Task: estimate the r2SCAN+rVV10 result for FrLiPo (space group P4/nmm).
Answer: electron effective mass 0.17 m_e

Task: estimate the r2SCAN+rVV10 result for Au3NbTe2Se2 (space group Cmm2, orthorhombic).
Answer: electron effective mass 0.62 m_e

Task: estimate the r²SCAN result for BeCN2 (space group I-42d).
Answer: electron effective mass 0.94 m_e

Task: estimate the r2SCAN+U result for MnMoF5 (space group C2/c, monoclinic).
Answer: electron effective mass 1.10 m_e

Q: What does r²SCAN give for Ba5(BO3)3(CN) (space group C222_1, orthorhombic)?
A: The electron effective mass is 14.00 m_e.

Task: estimate the r2SCAN+rVV10 result for Cs3ErSc2Te6 (space group C2/m).
Answer: electron effective mass 0.56 m_e

Q: What does r2SCAN+rVV10 give for BaNd2S4 (space group Pnma, orthorhombic)?
A: The electron effective mass is 0.58 m_e.

Task: estimate the r2SCAN+rVV10 result for C16H9NO6 (space group Pc, monoclinic).
Answer: electron effective mass 5.80 m_e

Q: What does r²SCAN give for ZnNbF6 (space group P-1, triclinic)?
A: The electron effective mass is 8.00 m_e.

Q: What does r2SCAN+rVV10 give for K3NdBi2Se6 (space group C2/m)?
A: The electron effective mass is 0.60 m_e.

Task: estimate the r²SCAN result for LiSrLaO3 (space group Pnma, orthorhombic).
Answer: electron effective mass 1.20 m_e

Task: estimate the r2SCAN+rVV10 result for C6H16Cl2N2O3 (space group P2_1, monoclinic).
Answer: electron effective mass 19.00 m_e